Calculations on the reaction Si-H* + Sn(iPr)(NMe2)3 → Si-Sn(iPr)(NMe2)2* + HNMe2 (ligand exchange on a hydrogen-ended surface) on (2×1) dimer reconstruction of silicon (100) bearing one chemisorbed hydrogen atom on each dimer atom (1.18 nm² cell) with HSE06-D3(BJ)//r²SCAN+rVV10 (remark: not checked against measurements) yield an adsorption energy E_ads of the reactant (negative = exothermic) of -0.80 eV, a net energy change from isolated reactants to isolated products of -1.15 eV, a ΔE from infinitely separated reactants to infinitely separated products for the best of the sites tested of -1.39 eV and a reaction energy from isolated reactants to adsorbed products (before desorption) of -0.72 eV.

Calculations on the reaction O-H* + Ti(OtBu)4 → O-Ti(OtBu)3* + tBuOH (first ligand exchange) on α-cristobalite SiO2(101) with 4.9 single silanols per nm² (1.63 nm² cell) with RPBE//r²SCAN+rVV10 (remark: not checked against measurements) yield an adsorption energy E_ads of the reactant (negative = exothermic) of 0.43 eV, a net energy change from isolated reactants to isolated products of -0.05 eV, a ΔE from infinitely separated reactants to infinitely separated products for the best of the sites tested of 0.01 eV, a reaction energy from isolated reactants to adsorbed products (before desorption) of 1.45 eV and a ΔE_des (gaseous product) of -1.50 eV.

With HSE06-D3(BJ)//r²SCAN+rVV10, we obtain for the reaction SiH2(NEt2)2 → SiH2(NEt2)* + NEt2* (dissociative adsorption) on bare β-Si3N4(0001) (1.50 nm² cell) (remark: not checked against measurements; that state lies past the path's highest saddle) an adsorption energy E_ads of the reactant (negative = exothermic) of -4.91 eV.

Calculations on the etch step (*Ge)2(*GeH)Si(OH) + H2O(g) → (*Ge)(*GeH)Si(OH)2 + *GeH (H2O breaking the Si-Ge back bond) on (100) surface of Si0.5Ge0.5 whose dimers each carry OH on silicon and H on germanium, on alternate sides of the row (at the Si that starts bonded to O at 1.66, Ge at 2.38, Ge at 2.39 and Ge at 2.46 Å, whose 2.39 Å bond breaks, 1.22 nm² cell) with rev-vdW-DF2//r²SCAN+rVV10 (remark: not checked against measurements; one random arrangement of the alloy) yield an adsorption energy E_ads before reaction (negative = exothermic) of -0.61 eV, an E(product) − E(separated reactants) of -0.38 eV and a reaction energy ΔE at the best site identified (product minus isolated reactants) of -0.43 eV.

With rev-vdW-DF2//r²SCAN+rVV10, we obtain for the etch step F2(g) → F (on a further Ge) + F (on a further H), with the surface's Ge-Ge and Ge-H parted, which frees HF, with the surface's Ge-Ge formed (the first reaction of F2 near the Ge-Ge back bond of (*Ge)(*GeH)GeF2; once the site has reacted with 1 HF) on Ge(110):H (1 H per top Ge) (1.36 nm² cell) (remark: not checked against measurements) an adsorption energy E_ads before reaction (negative = exothermic) of -0.12 eV and an E(product) − E(separated reactants) of -5.55 eV.